| formula | space group | case | method | remark | result | experiment |
|---|---|---|---|---|---|---|
| hexagonal La2O3 | P-3m1 | - | GGA-PBE | - | a 3.938 angstrom; c-axis length 6.182 angstrom; crystal density 6.517 g/cc; average nearest-neighbor distance 2.443 angstrom; shortest nearest-neighbor distance 2.368 angstrom | a = 3.93, c = 6.11 Å (La2O3 type (D5_2)), density = 6.51 g/cm³ (approximate) |
| WMoSe2Te2 | P3m1 | neutral Se-on-Te antisite (next to 3 Mo), 24-atom cell, from the pure elements | rev-vdW-DF2 | - | defect formation energy -0.70 eV | - |
| HgSSeZn | P3m1, no. 156 | (112̄0) surface plane, film thickness 8.1 Å | RPBE | doubtful: it includes the strain energy of another functional's geometry | E_surf 0.08 J/m^2 | - |
| Cu₂Mg | Fd3̄m, no. 227 | - | PBE+D3(BJ) | - | density of states within about 0.4 eV of the Fermi energy 0.379 states/eV per atom | - |
| LiRuZn₂ | Fm3̄m, no. 225 | - | GGA-PBE | - | density of states within about 0.4 eV of the Fermi energy 0.529 states/eV per atom | - |
| GeMg₂O₆Si | R3, no. 146 | - | LDA | - | ΔH_f -2.87 eV atom⁻¹ | - |
| WCrSi4 | C2/m | - | GGA-PBE | - | density of states within about 0.4 eV of the Fermi energy 0.172 states/eV per atom | - |
| AlB₈GaLu₂ | Amm2, no. 38 | neutral Ga antisite on the Lu site (Ga_Lu), pure-element reservoirs, 24-atom supercell | GGA-PBEsol | - | defect formation energy 4.84 eV | - |
| Ga6Te3SeS2 | - | sheet | r²SCAN | doubtful | VBM depth below vacuum 5.18 eV | - |
| AlAs₅Ga₄ | Cm, no. 8 | - | SevenNet-0+D3(BJ) (machine-learned potential) | - | minimum optical phonon frequency ω_min at the Γ point (imaginary modes negative) 40.50 cm^-1 | - |
| gallium(III) phosphate | C222₁, no. 20 | (110) surface plane, film thickness 5.0 Å | GGA-PBE | - | EA 3.54 eV | - |
| Al₂AsGaIn₂Sb₄ | C2, no. 5 | - | r²SCAN | - | calculated bandgap energy 0.64 eV | - |
| InAl2N3 | P3m1 | neutral In vacancy (site 2 of 2), 36-atom cell | GGA-PBEsol | doubtful: the moment doesn't fit the electron count, so bands are partly filled on this k-mesh | total spin magnetic moment of the cell 2.07 μB; largest on-site spin moment 0.418 μB | - |
| BiMn₆Sn | P6̄m2, no. 187 | neutral Mn vacancy (V_Mn) (12-fold site), 24-site supercell | GGA-PBE | - | density of states within about 0.4 eV of the Fermi energy 0.984 states/eV per atom; electron spin polarization in an energy window around E_F 16.34 %; total spin magnetic moment of the cell 31.83 μB; largest on-site spin moment 2.747 μB | - |
| HfTi3 | P4/mmm | - | GGA-PBE | - | a 2.999 angstrom; c-axis length 8.314 angstrom; crystal density 7.155 g/cc; average nearest-neighbor distance 2.924 angstrom; shortest nearest-neighbor distance 2.899 angstrom | - |
| Ti2NbMoN4 | P-3m1 | neutral Mo-on-Nb antisite, 32-atom cell | rev-vdW-DF2 | - | density of states within about 0.4 eV of the Fermi energy 0.582 states/eV per atom | - |
| LiNbS₃ | R3̄, no. 148 | Zn substitutional on Li (Zn_Li), substitution level 1/6 | GGA-PBEsol | - | substitution energy 1.25 eV | - |
| FePd | P63/mmc | - | MEAM (force field) | - | minimum optical phonon frequency ω_min at the Γ point (imaginary modes negative) 55.75 cm^-1 | - |
| InN₅Sc₄ | I4/mmm, no. 139 | (110) surface plane, film thickness 4.6 Å | revPBE | - | VBM depth below vacuum 3.42 eV | - |
| GeHSi₃ | - | atomically thin sheet, H → Br in the outermost H layer | HSE06@PBE | - | VBM depth below vacuum 5.58 eV | - |
| monoclinic InGaO3 | C2/m | - | r²SCAN | - | calculated direct band gap 2.089 eV | band gap = 3.3 eV (β-Ga2O3 type, approximate) |
| Cd₂Hg₄S₃Te₃ | P3m1, no. 156 | Se substitutional on S (Se_S) (next to 3 Cd and 1 Hg), substitution level 1/9 | GGA-PBEsol | - | substitution energy -0.04 eV | - |
| iron monoselenide | P4/nmm, no. 129 | - | GGA-PBE | doubtful: it includes the strain energy of another functional's geometry | ΔH_f -0.24 eV atom⁻¹ | formation enthalpy = -69 kJ/mol (298 K) |
| Li2CdPd | Fm-3m | neutral Li vacancy, 32-atom cell, from the pure elements | r²SCAN | - | defect formation energy 0.94 eV | - |
| MoAs2 | C2/m | (100) surface, 4.0 Å film | r²SCAN | - | vacuum work function 4.53 eV | - |
| trigonal tellurium | - | neutral single vacancy (V_Te), pure-element reservoirs, 27-atom supercell | LDA | doubtful | defect formation energy 1.29 eV | Te (P3121): vacancy formation energy = 0.8 eV (single crystal, approximate, from quenched-in acceptor concentration attributed to vacancies, quenching) |
| Ge₂SiSn | P3m1, no. 156 | (112̄0) surface plane, H-passivated thin film, t = 6.2 Å | GGA-PBE | - | VBM depth below vacuum 5.03 eV | - |
| S₂SeZn₃ | P3m1, no. 156 | Bi substitutional on Se (Bi_Se) (site 1 of 2), substitution level 1/8 | LDA | doubtful: it includes the strain energy of another functional's geometry | substitution energy 3.05 eV | - |
| MoO₁₂W₃ | Amm2, no. 38 | F substitutional on O (F_O) (site 1 of 5), substitution level 1/24 | GGA-PBEsol | doubtful: it includes the strain energy of another functional's geometry | substitution energy -1.24 eV | - |
| Al₄C₅Hf₂ | R3̄m, no. 166 | In substitutional on Al (In_Al) (site 1 of 2), 25% In-doped | GGA-PBE | - | density of states within about 0.4 eV of the Fermi energy 0.131 states/eV per atom | - |
| Pb₃S₂Se | P3̄m1, no. 164 | - | GGA-PBEsol | - | calculated bandgap energy 0.21 eV | - |
| BiSbSe₃ | R3m, no. 160 | atomically thin sheet, 1L | LDA | - | VBM depth below vacuum 5.90 eV | - |